First-principles data

Formula; Symmetry; Method; Mean nearest-neighbour (NN) distance of cesium for a coordination number of 6 [Å]
CsRbY2Cd2N4; P222; PBEsol; 3.290